- CHN(CH)CHCHN on the Co/Si-terminated (110) surface of CoSi2: r2SCAN+rVV10//rev-vdW-DF2 (remark: the same calculation in rev-vdW-DF2 missed its lab check) energy of formation from CH4(g), NH3(g) and H2(g) 5.96 eV
- H/Mo3Si(110) (adatom, Si-terminated surface, preadsorbed N(CH3)2 at 3.7 nm⁻²), lateral cell area: 1.35 nm²: RPBE//rev-vdW-DF2 (remark: the same calculation in rev-vdW-DF2 missed its lab check on clean surfaces; the search may have missed a lower arrangement of the layer) ΔEf (vs. H2(g)) 0.06 eV, shift in adsorption energy vs. the clean surface (positive if weaker) 0.00 eV
- Zr(CH3C(CH2)CH3)CpCl2 adsorbed on Al-terminated D023-ZrAl3(110): RPBE//rev-vdW-DF2 (remark: the same calculation in rev-vdW-DF2 missed its lab check; a bond is so stretched that an adsorbate may be little more than its pieces; some starts fell apart, so it may be short-lived) formation energy ΔEf with respect to solid zirconium and gaseous CH4, HCl and H2 6.89 eV
- Pt(111) with adsorbed CH3CH(CH3)O: rev-vdW-DF2 (remark: this method missed its lab check) energy of formation from CH4(g), H2O(g) and H2(g) 2.23 eV